Simulation summary

H diffusion along the Σ13 (320)[001] symmetric tilt grain boundary in fcc Cu / r2SCAN (remark: this method missed its lab check) / segregation energy from the Cu lattice interior, most stable bulk site as reference (negative = stable segregation) -0.26 eV